Simulation summary

Crystal & Case & Method & Remark & ¹⁷O C_Q [MHz] & Electric field gradient asymmetry parameter \\
\hline
underdense amorphous InGaZnO$_4$ of density 5.53 g/cm³ & O atom (bonded to 2 In and 1 Zn; 3.41 Å from the defect) at an O vacancy holding one H (charge -1; as H on metal; the missing O was bonded to 3 In and 1 Ga; nearest metals Ga at 1.9 Å, In at 2.6 Å, In at 2.7 Å, In at 3.1 Å and Ga at 3.2 Å) & DFT (r2SCAN) & such values missed their lab check; a learned potential made the glass; metals trap two of the electrons, and in HSE06 such forms are almost never as stable as charge +1; includes a lasting rearrangement of the glass & 4.76 & 0.55 \\